First-principles data

Q: What does optB88-vdW give for Au8Sn2SiGeSb4 [C2/m] (remark: doubtful: it includes the strain energy of another functional's geometry)?
A: The enthalpy of mixing ΔH_mix from the Imma end members Au4SnGeSb2 and Au4SnSiSb2 is -0.012 meV/atom.